Computed values

With r2SCAN+rVV10, we obtain for layered hexagonal (held flat) GaN with Be on 8.33% of the cation sites and Sn on 8.33% of the cation sites (stress-free, one quasi-random Ga40Be4Sn4N48 cell) a mean Bader charge of Ga of 1.69 e, a mean Bader charge of Be of 1.74 e, a mean Bader charge of Sn of 2.17 e and a mean Bader charge of N of -1.74 e.
With r2SCAN+rVV10, we obtain for GaN in the flat-layer P6_3/mmc-type hexagonal structure (planarity imposed), with Sr on 25% and Ti on 25% of cation sites (σ = 0, single SQS configuration, Ga24Sr12Ti12N48) a mean Bader charge of Ga of 1.60 e, a mean Bader charge of Sr of 1.44 e, a mean Bader charge of Ti of 2.01 e and a mean Bader charge of N of -1.66 e.